At the DFT-r2SCAN level, interstitial Ar in TiSi2 (Cmcm) (most stable site, Ar next to 2 Ti and 7 Si, host Si displaced off the lattice sites) shows a shortest Ar-Ti interatomic distance of 2.30 Å, a shortest Ar-Si interatomic distance of 2.54 Å and an Ar–vacancy distance (vacancy on the nearest ideal Si site) of 0.77 Å.